Formula  Case  Theory  Remark  Energy of the pre-reaction complex relative to the gas-phase molecule and the bare glass [eV]
non-crystalline GeSe2  reaction Ge-Se + NH3 → Ge-NH2 + H-Se of one molecule with one Ge-Se bond, one representative site, d(Ge–Se) = 2.38 Å, ∠Ge–Se–Ge = 80°, attacked Ge bound to 4 Se, leaving Se to 2 Ge  rev-vdW-DF2 on r2SCAN+rVV10 geometries  not checked against measurements; a learned potential made the glass  -0.51
hydrogenated amorphous silicon carbide (SiC:H) with 42% H (modelled as Si40C44H60)  reaction Si-CH3 + CH3OH → Si-OCH3 + CH4 of one molecule with one Si-CH3 bond, at one 1.87 Å bond picked for a low transition state, with the attacked Si bonded to 1 H and 3 C, and the leaving C to 3 H and 1 Si at angles of 107°, 112° and 114° to the bond  PBE0-D3(BJ) on r2SCAN+rVV10 geometries  not checked against measurements; the glass is a bond-switching model  -0.12